First-principles data

Compound	Symmetry	Theory	Remark	Result
orthorhombic Mg₂Ag₃Zn₃	Pmmm	DFT-r2SCAN	-	Re(ε) at 633 nm -24; ε″(633 nm) 20
monoclinic Mg₈Ni₂In	C2/m	DFT-r2SCAN	-	Re(ε) at 633 nm -18; ε″(633 nm) 27
orthorhombic Li₂Ba₂Cd	Immm	DFT-r2SCAN	-	average volume per atom 35.6 Å3/atom
C4H12N2NiO6S2	P21/c	r2SCAN+rVV10	-	shortest N–H bond length 1.02 Å; shortest H–C bond length 1.09 Å; shortest O–S bond length 1.46 Å; shortest N–Ni bond length 2.05 Å
orthorhombic Na₂LiI₂Br	Cmc2₁	DFT-HSE06	-	calculated E_gap 5.05 eV
tetragonal La₂Pd₄GeAs₃	P-4m2	DFT-r2SCAN	-	maximum ρλ over the transport axes 43.2 ×10⁻¹⁶ Ω m²
V7Ir	I4/mmm	DFT-r2SCAN	-	DOS at the Fermi level (SOC included) 0.90 per eV per atom; atomisation energy per atom including spin-orbit effects 5.16 eV atom⁻¹
monoclinic ZnMnO₃	C2/m	r2SCAN+U	-	unsigned quadrupole coupling constant (QCC) of Mn 5.14 MHz; highest nuclear quadrupole resonance frequency of manganese 1.44 MHz
Y8GeSe3S4	R-3m	DFT-r2SCAN	-	interband contribution to ε2 at 0.5 eV 50; interband contribution to ε2 at 0.75 eV 39; interband contribution to ε2 at 1 eV 15; interband contribution to ε2 at 1.25 eV 7.3; interband contribution to ε2 at 1.5 eV 5.0; interband contribution to ε2 at 2 eV 3.6
KSn2VCl8	P-1	r2SCAN+U+rVV10	-	K 3p electron count per atom (filled states) 6.0; occupied K 3p band center relative to the valence band maximum -12.48 eV; Sn 5s electron count per atom (filled states) 1.9; occupied Sn 5s band center relative to the valence band maximum -4.58 eV; Sn 5p electron count per atom (filled states) 1.4; V 3d electron count per atom (filled states) 3.4
double perovskite Ba₂MnMoO₆	Fm-3m	GW (G0W0@r2SCAN)	-	calculated min. direct gap 2.04 eV; calculated band gap with SOC 2.03 eV; QP weight at the VBM 0.66; quasiparticle renormalization factor Z at the CBM 0.75
SrNiAu11	C2/m	DFT-r2SCAN	-	net spin moment 0.00 μB per atom
triclinic C₂₂H₁₆N₂	P-1	r2SCAN+rVV10	-	ΔEf 0.14 eV atom⁻¹
Gd3U2O10	Cm	r2SCAN+U shifted to the HSE06 gap	-	static index of refraction (electronic only) 2.30; ion-clamped dielectric constant 5.30; refractive index n (λ = 589 nm) 2.50; long-wavelength refractive-index anisotropy 0.052; birefringence at 589 nm 0.274; photon energy at which the direct absorption coefficient reaches 1 μm⁻¹ 2.42 eV
orthorhombic SrCuScSeS₂	Cmcm	DFT-r2SCAN	elastically unstable	calculated density 4.41 g/cm^3
NaLiHfBr6	P-31c	r2SCAN+rVV10	-	shortest Hf–Br bond length 2.61 Å; shortest Li–Br bond length 2.70 Å; shortest Na–Br bond length 2.93 Å
Ca3Fe2O5Cl2	I4/mmm	DFT-HSE06	-	largest magnitude of the magnetisation integrated over one Fe-centred atomic sphere 3.81 μ_B
monoclinic RbKIn₂Cl₄	P2/m	r2SCAN+rVV10	-	energy separation between the two highest valence bands 0.31 eV
tetragonal Pd₅AgZn₄	P4/mmm	DFT-r2SCAN	metallic, and in good metals electrons carry most of the heat	K/μ 2.91; longitudinal wave velocity 4.65 km/s; vt 2.26 km/s; Debye velocity 2.53 km/s; ΘD 311 K; minimal lattice thermal conductivity (k_min) 0.86 W/(m·K)
Fe3Au2	I4/mmm	DFT-r2SCAN	-	interband contribution to ε2 at 0.5 eV 38; interband contribution to ε2 at 0.75 eV 30; interband contribution to ε2 at 1 eV 28; interband contribution to ε2 at 1.25 eV 21; interband contribution to ε2 at 1.5 eV 22; interband contribution to ε2 at 2 eV 14
La4SnSbSe2	P2/m	r2SCAN+rVV10	-	optical reflectivity R at 450 nm 33 %; optical reflectivity R at 550 nm 33 %; optical reflectivity R at 633 nm 32 %; optical reflectivity R at 650 nm 32 %
Li4AmAs2	R-3m	DFT-r2SCAN	-	N(EF) 0.17 per eV per atom
tetragonal ZnIn₂Ga	P4/mmm	DFT-r2SCAN	-	optical reflectivity R at 450 nm 92 %; optical reflectivity R at 550 nm 92 %; optical reflectivity R at 633 nm 92 %; optical reflectivity R at 650 nm 92 %
rhombohedral BiCuO₂	R-3m	DFT-r2SCAN	-	electron DOS effective mass 0.42 m0; effective density of states in the conduction band at 300 K 6.8e+18 per cm³; energy separation to the next conduction band 3.07 eV; hole effective mass 1.4 m0; hole density-of-states effective mass 6.3 m0; 300 K effective density of valence-band states NV 4e+20 per cm³